Computed values

| crystal | symmetry | functional | theoretical band gap with spin-orbit coupling [eV] |
|---|---|---|---|
| Tl4CaU3O12 | Im-3m | HSE06 hybrid DFT | 2.69 |